Calculated properties

We ran DFT-PBEsol on a neutral platinum vacancy (next to 2 Co, 8 Pt and 2 Sn) in CoPt6Sn intermetallic (P4/mmm, tetragonal) (32-atom host supercell) (remark: doubtful) and found that its net spin moment of the cell is 0.445 μB.
We ran PET-OMat-S (machine-learned potential) on HfTaC2 (P4/nmm) and found that its formation energy is -0.8 eV per atom.